First-principles data

crystal; case; method; remark; d(Cl–Hf) of the new bond in the product [Å]
fluorinated monoclinic HfO2(-111), with 18.3 F per nm²; ligand transfer F* + CCl4 → Cl* + CFCl3, which hands Cl to a top Hf atom (originally bonded to 5 F and 3 O), 1.31 nm² cell; r²SCAN+rVV10; "other bonds change too; the product has a lower form; the starting site has a lower form; the surface is metastable, as it has a lower form"; 2.61